compound; space group; functional; result
B2Co2Zr; P2_1/m; r2SCAN; formation energy -0.52 eV/atom
Al2Ba2LaSb4; C2/m; r2SCAN+rVV10; formation energy -0.93 eV/atom
O8PuTlY2; Cmmm; r2SCAN; unsigned on-site spin magnetic moment (Pu, w/ SOC) 1.08 μB
CuFe4Pd5; P4/mmm; r2SCAN; "occupation n_3d per Fe atom 6.5; mean energy of the filled iron 3d states measured from the Fermi level -3.26 eV; occupation n_4d per Pd atom 9.3; mean energy of the filled palladium 4d states measured from the Fermi level -3.38 eV; occupation n_3d per Cu atom 9.8; mean energy of the filled copper 3d states measured from the Fermi level -2.27 eV"
Ge2O7SrZr; C2; HSE06; computed energy band gap 5.81 eV
Au2GeSe4V2; P2_1/c; r2SCAN+rVV10; formation energy -0.52 eV/atom
C5H9EuN2O8; C222_1; r2SCAN+rVV10; local magnetic moment on Eu 5.96 μB
Ag2F8FePb; P2/m; r2SCAN+U; "N_v at 300 K 2.9e+20 cm⁻³; separation of the two highest valence bands in the VBM spin channel 0.12 eV; energy distance to the opposite-spin VBM 0.30 eV"